HSE06 ΔSCF on r²SCAN+rVV10 geometries run on pristine anatase TiO2(101), surface O atom (bonded to 2 Ti; level with the surface's top heavy atom; one of 6 alike) finished: O 1s binding energy (referenced to the vacuum level, calibrated to one measured line) = 535.64 eV, O 1s chemical shift referenced to the substrate's own O 1s line = -0.01 eV
r2SCAN run on Σ25 (710)[001] symmetric tilt grain boundary in β-Sn (remark: not checked against measurements) finished: work of separation of the perfect crystal along the grain boundary planes = 0.92 J m⁻²